BaGa2As2 (barium gallium arsenide) [P2/m]
functional: r2SCAN with spin–orbit coupling
valence-band spin splitting: 0.00 meV
coefficient α of the SOC-induced valence-band spin splitting: 0.00 eV Å
spin splitting Δ_CB: 0.00 meV
CB spin-splitting coefficient α: 0.00 eV Å